DFT results

Task: estimate the transition-state theory on r2SCAN+rVV10 result for RuO4 adsorbed on a full inhibitor layer of 3-hexyne (bound by hexyne → C6H9* + ½ H2; 2.8 per nm²) on bare TiN(100) (1.78 nm² cell, gas at 10 Pa) (remark: not checked against measurements; its electronic state is in doubt; with estimated vibrations).
Answer: log10 of the equilibrium fractional coverage by the intact molecule at 250 °C, ignoring reactions 0.0

Q: What does transition-state theory on rev-vdW-DF2//r2SCAN+rVV10 give for tetrakis(dimethylamido)hafnium adsorbed on a full inhibitor layer of 1,2,4-triazole (bound by triazole + NH2* → C2H2N3* + NH3; 3.4 per nm²) on amorphous Si3N4 with surface densities of 4.3 NH2 and 4.3 NH per nm² (1.16 nm² periodic slab, gas held at 10 Pa) (remark: not checked against measurements; one patch of a glass that a learned potential made; the slab has a lower form; with estimated vibrations)?
A: The log10 of the equilibrium fractional coverage by the intact molecule at 250 °C, ignoring reactions is -10.3.

Task: estimate the transition-state theory on HSE06-D3(BJ)//r2SCAN+rVV10 result for tetrakis(dimethylamido)hafnium adsorbed on a full inhibitor layer of aniline (bound by aniline + OH* → C6H6N* + H2O; 2.3 per nm²) on m-ZrO2(-111) hydroxylated with 4.5 bridging OH nm⁻² (1.33 nm² periodic slab, gas held at 10 Pa) (remark: not checked against measurements; it binds more strongly between the inhibitors; rates may be too high at low temperature; with estimated vibrations).
Answer: log10 of the equilibrium fractional coverage by the intact molecule at 250 °C, ignoring reactions -5.2

Q: What does transition-state theory on optB88-vdW//r2SCAN+rVV10 give for MoOF4 adsorbed on a full inhibitor layer of butanethiol (bound by BuSH → C4H9* + S* + ½ H2; 2.7 per nm²), less one molecule per cell, on bare W(110) (1.48 nm² cell, gas at 10 Pa) (remark: not checked against measurements; with estimated vibrations)?
A: The log10 of the equilibrium fractional coverage by the intact molecule at 400 °C, ignoring reactions is 0.0.

Task: estimate the transition-state theory on optB88-vdW//r2SCAN+rVV10 result for RuO4 adsorbed on a full inhibitor layer of 2,2,6,6-tetramethyl-3,5-heptanedione (enol) (bound by Hthd → C11H19O2* + ½ H2; 1.3 per nm²), less one molecule per cell, on bare Cu(111) (1.48 nm² cell, gas at 10 Pa) (remark: not checked against measurements; a better pose may have been missed; the inhibitors move aside, over an unknown barrier; with estimated vibrations).
Answer: log10 of the equilibrium fractional coverage by the intact molecule at 250 °C, ignoring reactions 0.0

Task: estimate the transition-state theory on rev-vdW-DF2//r2SCAN+rVV10 result for tricarbonyl(1,3-cyclohexadiene)ruthenium adsorbed on a full inhibitor layer of butylphosphonic acid (bound by BuPO3H2 + OH* → PC4H10O3* + H2O; 3.4 per nm²) on amorphous SiO2 with 4.1 OH per 100 Å² of surface (1.45 nm² periodic slab, gas held at 10 Pa) (remark: not checked against measurements; one patch of a glass that a learned potential made; the slab has a lower form; with estimated vibrations).
Answer: log10 of the equilibrium fractional coverage by the intact molecule at 250 °C, ignoring reactions -9.5

Task: estimate the transition-state theory on ωB97M-V//r2SCAN+rVV10 result for MoOF4 adsorbed on AlN(0001) with 3/4 ML NH2 and 1/4 ML NH3 on the top-layer Al atoms (1.00 nm² periodic slab, gas held at 10 Pa) (remark: not checked against measurements; includes a surface proton's move; the polar slab has an unscreened field).
Answer: log10 of the equilibrium fractional coverage by the intact molecule at 250 °C, ignoring reactions -5.9

Task: estimate the transition-state theory on rev-vdW-DF2//r2SCAN+rVV10 result for H2 adsorbed on amorphous WO3 with 4.1 OH per nm² (a model of tungsten's native oxide), carrying the product of O-H* + Ru(EtCp)2 → O-Ru(EtCp)* + EtCpH (1.46 nm² periodic slab, gas held at 10 Pa) (remark: not checked against measurements; one patch of a glass that a learned potential made).
Answer: log10 of the equilibrium fractional coverage by the intact molecule at 250 °C, ignoring reactions -7.8

Task: estimate the transition-state theory on ωB97M-V//r2SCAN+rVV10 result for dicarbonyl(methylcyclopentadienyl)(nitrosyl)molybdenum adsorbed on a full inhibitor layer of acetic acid (bound by AcOH + OH* → C2H3O2* + H2O; 5.4 per nm²) on amorphous Al2O3 with 7.2 OH per 100 Å² of surface (1.11 nm² periodic slab, gas held at 10 Pa) (remark: not checked against measurements; one patch of a glass that a learned potential made; the reference layer relaxed to a lower form; the slab has a lower form; with estimated vibrations).
Answer: log10 of the equilibrium fractional coverage by the intact molecule at 250 °C, ignoring reactions -7.5

Q: What does transition-state theory on rev-vdW-DF2//r2SCAN+rVV10 give for tetrakis(dimethylamido)hafnium adsorbed on a full inhibitor layer of butanethiol (bound by BuSH + OH* → C4H9S* + H2O; 3.1 per nm²) on amorphous Ta2O5 with 4.7 OH per 100 Å² of surface (1.27 nm² periodic slab, gas held at 10 Pa) (remark: not checked against measurements; one patch of a glass that a learned potential made; the slab has a lower form; with estimated vibrations)?
A: The log10 of the equilibrium fractional coverage by the intact molecule at 250 °C, ignoring reactions is -10.9.

Task: estimate the transition-state theory on ωB97M-V//r2SCAN+rVV10 result for tetrakis(tert-butoxo)hafnium adsorbed on a full inhibitor layer of bis(dimethylamino)dimethylsilane (bound by SiMe2(NMe2)2 + H* → SiC4H12N* + C2H7N; 1.7 per nm²) on amorphous HfO2 with 6.7 OH per 100 Å² of surface (1.19 nm² periodic slab, gas held at 10 Pa) (remark: not checked against measurements; crowded by its periodic images; one patch of a glass that a learned potential made; with estimated vibrations).
Answer: log10 of the equilibrium fractional coverage by the intact molecule at 250 °C, ignoring reactions -4.7

Q: What does transition-state theory on ωB97M-V//r2SCAN+rVV10 give for tricarbonyl(trimethylenemethane)ruthenium adsorbed on a full inhibitor layer of (dimethylamino)trimethylsilane (bound by SiMe3(NMe2) + H* → SiC3H9* + C2H7N; 3.4 per nm²), less one molecule per cell, on amorphous TiO2 with 4.1 OH per nm² (1.46 nm² cell, gas at 10 Pa) (remark: not checked against measurements; one patch of a glass that a learned potential made; with estimated vibrations)?
A: The log10 of the equilibrium fractional coverage by the intact molecule at 250 °C, ignoring reactions is -8.1.

Task: estimate the transition-state theory on r2SCAN+rVV10 result for RuO4 adsorbed on clean Ir(111) (1.02 nm² periodic slab, gas held at 10 Pa) (remark: a lower, reacted state exists).
Answer: log10 of the equilibrium fractional coverage by the intact molecule at 250 °C, ignoring reactions 0.0

Task: estimate the transition-state theory on r2SCAN+rVV10 result for tricarbonyl(1,3-cyclohexadiene)ruthenium adsorbed on a full inhibitor layer of bis(dimethylamino)dimethylsilane (bound by SiMe2(NMe2)2 → SiC6H17N2* + ½ H2; 1.9 per nm²) on clean Ru(0001) (1.57 nm² periodic slab, gas held at 10 Pa) (remark: not checked against measurements; it binds more strongly between the inhibitors; with estimated vibrations).
Answer: log10 of the equilibrium fractional coverage by the intact molecule at 250 °C, ignoring reactions -9.3

Task: estimate the transition-state theory on r2SCAN+rVV10 result for HfCl4 adsorbed on a full inhibitor layer of butanethiol (bound by BuSH → C4H9S* + H*; 4.4 per nm²), less one molecule per cell, on bare NiSi(010), in the setting Pnma, whose b is the shortest axis (1.13 nm² cell, gas at 10 Pa) (remark: not checked against measurements; the reference layer relaxed to a lower form; the slab has a lower form; with estimated vibrations).
Answer: log10 of the equilibrium fractional coverage by the intact molecule at 250 °C, ignoring reactions -1.1

Task: estimate the transition-state theory on r2SCAN+rVV10 result for MoO2Cl2 adsorbed on a full inhibitor layer of hexanethiol (bound by HexSH → C6H13* + S* + ½ H2; 2.6 per nm²), less one molecule per cell, on clean Mo(110) (1.54 nm² periodic slab, gas held at 10 Pa) (remark: not checked against measurements; the inhibitors move aside, over an unknown barrier; with estimated vibrations).
Answer: log10 of the equilibrium fractional coverage by the intact molecule at 400 °C, ignoring reactions 0.0

Task: estimate the transition-state theory on r2SCAN+rVV10 result for MoO2Cl2 adsorbed on a full inhibitor layer of butanethiol (bound by BuSH + OH* → C4H9S* + H2O; 4.1 per nm²), less one molecule per cell, on model native oxide of Mo: a-MoO3, 4.1 OH nm⁻² (1.46 nm² periodic slab, gas held at 10 Pa) (remark: not checked against measurements; one patch of a glass that a learned potential made; with estimated vibrations).
Answer: log10 of the equilibrium fractional coverage by the intact molecule at 400 °C, ignoring reactions -6.0

Q: What does transition-state theory on HSE06-D3(BJ)//r2SCAN+rVV10 give for bis(ethylcyclopentadienyl)ruthenium adsorbed on a full inhibitor layer of butylphosphonic acid (bound by BuPO3H2 + H* → PC4H10O3* + H2; 5.1 per nm²), less one molecule per cell, on Si(100) (2×1) reconstructed surface with every dimer atom capped by one H (1.18 nm² periodic slab, gas held at 10 Pa) (remark: not checked against measurements; with estimated vibrations)?
A: The log10 of the equilibrium fractional coverage by the intact molecule at 250 °C, ignoring reactions is -8.0.